Calculated properties

loss of one F atom from adsorbed SiF2N(CH3)2 to the Co/Si-terminated CoSi2(110) surface, leaving SiFN(CH3)2* and F*
functional: RPBE//rev-vdW-DF2
remark: the top lies below the separated reactants or products
activation barrier relative to the adsorbed reactant: 0.35 eV

gas-phase reaction NbCl5(PH3) → NbCl5 + PH3
functional: a collision-limit estimate on ωB97M(2)//PBE0-D3(BJ)
remark: not checked against measurements
log10 of the upper limit to the high-pressure-limit rate constant (s⁻¹) at 200 °C: 10.7
log10 of the upper limit to the high-pressure-limit rate constant (s⁻¹) at 300 °C: 11.8
log10 of the upper limit to the high-pressure-limit rate constant (s⁻¹) at 400 °C: 12.6

GaAlAs2 (P-4m2) with a substitutional Se concentration of 3.4×10²⁰/cm³ (1.56% of As lattice sites), ordered alloy, periodic dopants in charge state q = 0, undoped lattice parameters from r2SCAN, w/o SOC
functional: LAK on r2SCAN geometries
remark: not checked against measurements
free-electron-to-donor ratio n/ND: 1

W(CO)6 adsorbed on Si(111), with one Cl on each top Si atom, coverage 0.87 per nm², intact
functional: ωB97M-V//r2SCAN+rVV10
remark: not checked against measurements
E_ads (negative for stable adsorption): -0.36 eV

hexagonal lanthanum sesquioxide, Si_La-Y_La complex, charge 0, spin 1/2, about Cs symmetry, nucleus: La with 7 O at 2.35 to 2.75 Å, 6.64 Å from the atom with the most spin, mean of 2 alike
functional: HSE06
remark: this charge is never the stable one
spin density integrated over the atom's Voronoi cell: 0.003 electrons
d contribution to the site's PAW-sphere spin magnetisation: 0.002 electrons
Nf↑ − Nf↓ in the atom's PAW sphere: 0.001 electrons

AlN (aluminium nitride) (#186), primary Al recoil, wurtzite lattice, 4 N nearest neighbours, simulation cell of 192 atoms at 0 K, initial velocity at roughly 3° to [0001] and 3° to the direction towards a bonded neighbour, along a line passing 0.1 Å from the N atom 1.9 Å in front, a single 106 eV recoil event
functional: r2SCAN molecular dynamics
E_pot(t = 3.28 fs) − E_pot(perfect crystal): 26.12 eV
E_pot(t = 5.07 fs) − E_pot(perfect crystal): 38.03 eV
E_pot(t = 7.03 fs) − E_pot(perfect crystal): 17.78 eV
E_pot(t = 10.82 fs) − E_pot(perfect crystal): 54.25 eV
E_pot(t = 16.02 fs) − E_pot(perfect crystal): 40.00 eV
E_pot(t = 23.92 fs) − E_pot(perfect crystal): 44.34 eV

amorphous Y2Si2O7 network, one He atom, energetically preferred site in one glass model, centered 2.54 Å from the nearest atom of the unperturbed network, closest approach He–Y at 2.54 Å, guest at rest
functional: r2SCAN+rVV10
remark: a learned potential made the glass
QTAIM charge of He: -0.02 e
displacement of the most displaced atom of the amorphous host: 0.06 Å
strain energy of the glass network: 0.01 eV

4H-carborundum, defect pair of Sc replacing Si and vanadium replacing Si, kk configuration on Si sites, total magnetic moment 0 μ_B for q = 0 and 1 μ_B for q = -1, metastable configuration for q = 0
functional: DD-r2SCAN
configuration coordinate displacement ΔQ for the 0/-1 transition: 0.60 amu^½ Å
max. atomic displacement, 0/-1: 0.07 Å

amorphous In-Ga-Zn-O (In:Ga:Zn = 2:3:1), O atom (of a hydroxyl; neighbours Ga at 2.02 Å (which has 5 O), Ga at 2.04 Å (6 O), Ga at 2.23 Å (5 O); H at 0.969 Å; 0.97 Å from the defect) at interstitial H (charge -1; as a hydroxyl; nearest metals Ga at 2.4 Å, Ga at 2.5 Å, In at 2.6 Å, Ga at 2.7 Å and In at 2.9 Å)
functional: HSE06 ΔSCF on r2SCAN geometries
remark: a learned potential made the glass; it may ionize in a larger cell; metals trap two of the electrons, and in HSE06 such forms are almost never as stable as charge +1; without the cell's charged background, about 0.2 eV higher per unit of positive charge
O 1s XPS binding energy shift vs. the mean over O atoms in the defect-free film: 1.32 eV

zircon (ZrSiO4), H_i, charge 0, spin 1/2, about C1 symmetry, nucleus: Si with 4 O at 1.60 to 1.69 Å, 3.87 Å from the atom with the most spin
functional: HSE06
remark: this charge is never the stable one
spin density integrated over the atom's Voronoi cell: 0.002 electrons
s-projected spin magnetization within the atom's PAW sphere: 0.001 electrons
p-projected spin magnetization within the atom's PAW sphere: 0.001 electrons

α-cristobalite SiO2(101) surface with 4.9 single silanol groups per nm², band of the rock of CH3 bonded to Si (mixed with the antisymmetric Si-C stretch of CH3 bonded to Si; the 3rd highest in wavenumber of 3 such; 2 modes per cell) at the reacting site before the step O-SiMe3* + HfCl4 → O-HfCl3* + SiMe3Cl (earlier: SiMe3(NMe2) binds at O-H and loses NMe2 as HNMe2), 1.6 nm² supercell
functional: PBEsol
remark: such values missed their lab check in r2SCAN+rVV10; less sure, as it couples to atoms that were held
intensity-weighted average harmonic wavenumber: 641 cm-1

amorphous In-Ga-Zn-O (In:Ga:Zn = 2:1:2), Zn atom (bonded to 4 O; 3.78 Å from the defect) at interstitial H (charge -1; as H on metal; nearest metals Zn at 1.6 Å, Ga at 2.9 Å, In at 3.0 Å, Zn at 3.0 Å and In at 3.5 Å)
functional: HSE06 on r2SCAN geometries
remark: such values missed their lab check; a learned potential made the glass; usually not the lowest form at this charge
⁶⁷Zn quadrupolar coupling constant C_Q: -21.4 MHz

the reaction Hf(NH2)CpCl2* → Hf(NH2)CpCl* + Cl* on Hf/N-terminated HfN(100)
functional: rev-vdW-DF2
remark: this method puts whole depositions too far uphill
reaction energy with each species adsorbed separately: 0.13 eV

initially bare Pd(111), after adsorbing 1.3 O per nm², 0.79 nm² cell
functional: r2SCAN+rVV10
remark: from a provisional projection; its electronic state is in doubt; r2SCAN+rVV10's magnetism here may be an artefact
avg. ICOHP (Pd–Pd back bonds, intact), before modification, surface Pd binding 1 added O: -0.91 eV
mean ICOHP of the intact Pd–Pd back bonds after modification, for surface Pd bonded to 1 added O: -0.77 eV

diamond (carbon), B_C-Be_C complex, charge 0, spin 1/2, about Cs symmetry, nucleus: C with 3 C at 1.50 to 1.52 Å and 1 Be at 1.68 Å, with the most spin
functional: HSE06
remark: probably depends on the cell's size
principal ¹³C hyperfine coupling constant of smallest magnitude: 14.0 MHz
intermediate-magnitude principal value of the ¹³C hyperfine tensor: 14.2 MHz
largest-magnitude principal component of the carbon-13 HFC tensor: 107 MHz
core-polarization contribution to the ¹³C isotropic hyperfine coupling constant: -35.3 MHz

C-type yttrium sesquioxide, Al_Y-Zr_Y complex, charge 0, spin 1/2, on the Y site with 6 O at a mean 2.28 Å and the Y site with 6 O at a mean 2.28 Å, about C1 symmetry, nucleus: Zr with 6 O at 2.01 to 2.23 Å, part of the defect, 6.01 Å from the atom with the most spin
functional: HSE06
remark: hardly checked against measurements for such a metal; the isotropic part is numerically unsure by about 3 MHz; the isotropic part lacks core polarization
isotropic hyperfine parameter a for zirconium-91: -0.22 MHz

surface reaction SiH4_ad → SiH3_ad + H_ad on Si-terminated TaSi2(10-12) in the presence of 17.7 coadsorbed Ta per nm², 1.53 nm² surface supercell
functional: RPBE//rev-vdW-DF2
remark: the layer has a lower arrangement that the search missed; the clean surface's value is doubtful
change in transition-state energy from the clean surface, with both energies relative to the gas: -2.01 eV

gaseous Fe(CO)5, name: pentacarbonyliron
functional: CCSD(T)//ωB97X-D3(BJ)
remark: not checked against measurements; spin-contaminated
adiabatic EA (anion relaxes to weakly associated fragments): 0.61 eV
VDE of the anion (dissociated into weakly bound fragments): 3.03 eV

interstitial O near the interface of amorphous ZrO2 on amorphous Al2O3, 5.3 Å into the amorphous ZrO2 from interface 1, bonded to 3 Zr at charge +2, bonded to 3 Zr at charge -2
functional: HISS
remark: one site in one model; a metastable level in HSE06; the glass itself may hold the carrier; its depth differs with its charge; the same calculation in HSE06 missed its lab check
(+1/0) charge transition level above the a-ZrO2 VBM: 0.85 eV

an O vacancy near the interface of SiO2 on relaxed Si0.25Ge0.75(001), 1.6 Å into the amorphous SiO2 from interface 2, at a site bonded to 2 Si
functional: HISS
remark: one site in one model; one charge is only metastable; the same calculation in HSE06 missed its lab check
Fermi level position above the Si0.25Ge0.75 VBM where the stable charge state changes between +2 and +1: -0.03 eV
Fermi level position above the Si0.25Ge0.75 VBM where the stable charge state changes between +2 and 0: -1.23 eV
Fermi level position above the Si0.25Ge0.75 VBM where the stable charge state changes between +1 and 0: -2.43 eV

Sn interstitial in a-W39Si23N38, atom relaxed after insertion at the largest voids, unweighted mean over sites
functional: r²SCAN
remark: not checked against measurements; a learned potential made the glass; an estimate, as the glass settled further at some sites; the glass settled further at some sites
E_sol vs. bulk Sn: 1.03 eV

β-Si3N4 (P63/m), C on Si's site next to Ge on Si's site, net spin 1 μB at charge -1 and 0 μB at charge -2
functional: HSE06
remark: such values missed their lab check
luminescence band width at 0 K for capture of a hole by the defect with charge -2: 0.81 eV

gaseous PH2(NMe2), name: (dimethylamino)phosphine
functional: binary-encounter-Bethe (BEB) theory on G0W0 levels//ωB97X-D3(BJ)
remark: not checked against measurements
total electron-impact ionization cross section at 10 eV: 0.181 Å²
total electron-impact ionization cross section at 12 eV: 0.845 Å²
total electron-impact ionization cross section at 15 eV: 2.13 Å²
total electron-impact ionization cross section at 20 eV: 5.02 Å²
total electron-impact ionization cross section at 30 eV: 9.20 Å²
total electron-impact ionization cross section at 50 eV: 12.4 Å²

MgZnO2 (Pmc21) with In on 6.25% of the Mg sites (1.3×10²¹ cm⁻³), ordered alloy, periodic array of neutral dopants, at the undoped r2SCAN lattice
functional: r²SCAN
remark: not checked against measurements
mean lattice strain Δa/a on cell relaxation: 0.481 %
lattice strain along a if the cell were freed: 0.448 %
lattice strain along b if the cell were freed: 0.405 %
strain along the c axis if the cell were allowed to relax: 0.590 %
fractional lattice constant change divided by dopant number density: 3.63 Å3
computed bandgap variation arising from impurity-induced lattice strain alone: -0.047 eV

extra N atom at an interstitial site near the amorphous Al2O3/amorphous InGaZnO4 interface, 1.1 Å into the amorphous InGaZnO4 from interface 1, bonded to 1 Ga + 2 O at charge +3, bonded to 1 Al + 1 Ga + 1 O + 1 Zn at charge -1
functional: HSE06
remark: one site in one model; this method missed its lab check
one third of the trace of the 14N hyperfine tensor A, atom with the most spin, charge state +2: 15.5 MHz

α-Al2O3 (R-3c), Zn on Al's site next to interstitial H, net spin 0 μB at charge 0 and 1 μB at charge -1, in a metastable form at charge 0
functional: HISS
remark: one charge is never the lowest (negative U); such values missed their lab check
reorganization energy in charge state 0, from the optimized geometry of charge state -1: 4.57 eV

amorphous ternary oxide containing indium and zinc in a mole ratio of 1 to 3, Zn atom (bonded to 4 O; 2.72 Å from the defect) at interstitial H (charge -1; as a hydroxyl; nearest metals In at 2.5 Å, Zn at 2.5 Å, Zn at 2.6 Å, Zn at 2.6 Å and Zn at 2.7 Å)
functional: r²SCAN
remark: such values missed their lab check; a learned potential made the glass; it may ionize in a larger cell; metals trap two of the electrons, and in HSE06 such forms are almost never as stable as charge +1; includes a lasting rearrangement of the glass
⁶⁷Zn quadrupolar coupling constant C_Q: 20.0 MHz
η (EFG): 0.63

Ti3SiC2 (titanium carbosilicide) (#194), Fe interstitial migration
functional: PBEsol on r2SCAN geometries
remark: not checked against measurements
migration energy in the (001) plane: 0.58 eV
upper limit on the migration energy for diffusion in all three dimensions: 5.65 eV
solution energy at the highest saddle point, relative to bulk Fe: 1.47 eV

BBr3 + CH3SH → BBr2SCH3 + HBr (gas-phase protonolysis)
functional: transition-state theory with Eckart tunneling on r2SCAN-D4//ωB97X-D3(BJ)
remark: the same calculation in ωB97M-V missed its lab check on rates
log10 k_HPL at 100 °C (k in cm³/molecule/s): -17.8
log10 k_HPL at 200 °C (k in cm³/molecule/s): -17.1
log10 k_HPL at 300 °C (k in cm³/molecule/s): -16.6
log10 k_HPL at 400 °C (k in cm³/molecule/s): -16.1

tetragonal (P42/nmc) ZrO2 with Ge on 3.12% of the cation sites and Ce on 3.12% of the cation sites, stress-free, one quasi-random Zr30GeCeO64 cell
functional: HSE06
remark: not checked against measurements
computed band-gap energy (counting any defect levels): 4.32 eV

SiO2/4H-SiC (polar faces), C atom (bonded to 1 F at 1.42 Å and 3 Si at 1.87 to 1.89 Å; bonded to the added F; 0.9 Å into the 4H-SiC from the interface at the C face (000-1) of 4H-SiC) at a C dangling bond (backed by three Si) with added F (charge 0; 0.2 Å into the 4H-SiC from the interface at the C face (000-1) of 4H-SiC) in a stack
functional: HSE06 ΔSCF
remark: atoms' shifts narrowly missed their lab check; one small model of the interface
C 1s binding energy minus its average over interior sites of the 4H-SiC without the defect: 2.11 eV

W adatom on pseudomorphic 2 ML Ag/Ru(0001)
functional: r2SCAN+rVV10
remark: this method missed its lab check on metal adatoms; the added element's arrangement is assumed; one such structure, met by chance
E_ads relative to the isolated atom, incorporated or surface-restructured configuration: -2.980 eV